According to r2SCAN, Al substituting for Cu at the (211) twin boundary in θ-CuAl2 (substituting for Cu 2.8 Å from the boundary plane, one antisite atom per 0.74 nm²) (remark: not checked against measurements) has a solute binding energy relative to a substitutional site in bulk CuAl2, negative if bound of 0.19 eV.